Within OFR2, Mg₆CuGa (space group I4/mmm, no. 139) is found to have a density of states within about 0.2 eV of the Fermi level of 0.338 states/eV per atom.